With r2SCAN meta-GGA, we obtain for cleavage through a sheet of Ta on Ti sites in the (100) plane of TiN (space group Fm-3m) (2.79 Ta per nm² or 1 per 4 primitive cells of the plane, neutral cell, cut between atomic planes 2.12 Å apart, with Ti and N outermost on both sides) a rigid decohesion energy at an opening of 2.2 Å of 3.276 J m⁻² and an unrelaxed W_sep at large separation of 3.607 J m⁻². With r2SCAN meta-GGA, we obtain for (100) cleavage with Ir replacing Mo atoms at the fracture plane in Mo (molybdenum) (space group Im-3m, No. 229) (Γ_Ir = 2.52 nm⁻² (1 per 4 primitive 2D cells), cell charge q = 0, cleaved between atomic planes spaced by 1.58 Å) (remark: r2SCAN probably overstates the clean faces' magnetism) a rigid decohesion energy at an opening of 0.25 Å of 0.361 J m⁻², a rigid decohesion energy at an opening of 0.45 Å of 1.006 J m⁻², a rigid decohesion energy at an opening of 0.65 Å of 1.776 J m⁻², a rigid decohesion energy at an opening of 0.9 Å of 2.757 J m⁻², a rigid decohesion energy at an opening of 1.4 Å of 4.392 J m⁻² and a rigid decohesion energy at an opening of 2.2 Å of 5.904 J m⁻².